Crystal  Case  Theory  Remark  Si 2p3/2 binding energy (referenced to the vacuum level of the adsorbate-free surface, calibrated to one measured line) [eV]  Si 2p3/2 binding energy shift relative to the substrate peak [eV]  Initial-state contribution to the Si 2p3/2 core-level shift relative to the substrate peak [eV]  Final-state contribution to the Si 2p3/2 core-level shift relative to the substrate peak [eV]
Si(111), with one CH3 on each top Si atom  surface Si atom (bonded to 3 Si, and to C of the adsorbate; 1.9 Å below the adsorbate-free surface's top heavy atom) beside reacted C2H4 (turned into C3H7 (with CH3 from the slab, on Si)), coverage 0.87 per nm²  r2SCAN ΔSCF on r2SCAN+rVV10 geometries  other products may be lower  103.29  0.24  0.05  0.19